DFT results

1. Ru2TaTi3 [P4/mmm]: DFT-r2SCAN DOS at the Fermi level 0.68 per eV per atom
2. InBiS2 [P2]: r²SCAN+rVV10 formation enthalpy -0.5 eV/atom
3. wilhelmkleinite (ZnFe2As2O10H2): r²SCAN+U shifted to the HSE06 gap refractive index for 589 nm light polarised parallel to the b-axis 1.89, refractive index at 589 nm in a direction 5° from the a axis 1.92, refractive index approximately perpendicular to (001) at a wavelength of 589 nm 1.95 [expt.: ZnFe2As2O10H2 (phase not stated): refractive index = 1.94 (at 589 nm, only one index listed)]
4. Pt4RhW [Pmmm]: DFT-r2SCAN worst-axis ρ_0λ 25.1 ×10⁻¹⁶ Ω m², transport spin polarisation 8 %
5. Li3Rb2I5 [C2/m]: r²SCAN+rVV10 shifted to the HSE06 gap photon energy hν at the 1 per micron onset of direct absorption 5.09 eV, calculated optical absorption onset relative to E_g 0.12 eV, photon energy hν at the 10 per micron onset of direct absorption 5.84 eV, direct-transition absorption coefficient α(589 nm) 0.00 per μm, photovoltaic efficiency limit of a 0.5 μm film from direct optical transitions 0.0 %
6. Ga3Pd2NiSc3 [P-62m]: DFT-r2SCAN σ_abs/V for a small spherical nanoparticle in water at λ = 400–700 nm 15 μm²/μm³, σ_abs/V for a small spherical nanoparticle in water at λ = 700–1350 nm 5.0 μm²/μm³
7. Mg3Y5 [P4/mmm]: DFT-r2SCAN calculated band gap 0.0 eV
8. Sr2FeO3F [P4/nmm]: DFT-HSE06 calculated band gap 3.8 eV
9. AgFr2SbBr6 [Fm-3m]: r²SCAN+rVV10 shifted to the HSE06 gap static index of refraction (electronic only) 2.28, high-frequency relative permittivity 5.22, n(589 nm) 2.60, photon energy hν at the 1 per micron onset of direct absorption 2.67 eV, calculated optical absorption onset relative to E_g 1.16 eV, photon energy hν at the 10 per micron onset of direct absorption 2.67 eV
10. Zr2Ni6Cu [C2/m]: DFT-r2SCAN DOS at the Fermi level 0.69 per eV per atom
11. Ga2ZnIrSr [P4/mmm]: DFT-r2SCAN incompressibility 85 GPa
12. PtRhTe6 [R-3]: r²SCAN+rVV10 R at λ = 450 nm 64 %, R at λ = 550 nm 64 %, R at λ = 633 nm 62 %, R at λ = 650 nm 62 %
13. Cu2NiMn [I-4m2]: DFT-r2SCAN real part of the dielectric function at 633 nm -2.7, imaginary part of the dielectric constant at a wavelength of 633 nm 18
14. La2SrSe3 [Immm]: r²SCAN+rVV10 La–Se nearest-neighbor distance 3.05 angstrom, Sr–Se nearest-neighbor distance 3.06 angstrom
15. Zn4Pt2Pd5 [C2/m]: DFT-r2SCAN average interband ε₂ between 800 and 2500 nm 36
16. CdTl2KCl5 [Immm]: r²SCAN+rVV10 electron effective mass m* 0.39 m_e